Computed values

orthorhombic nickel monosilicide (Pnma), C occupying an off-center position inside the Ni vacancy, MnP prototype, 96 atoms in the defect-free supercell by DFT-r2SCAN (remark: not checked against measurements) => energy preference over C substituting on the Si sublattice, under Si-rich conditions 0.79 eV, energy by which this site is favored over interstitial C, Si-rich conditions 0.66 eV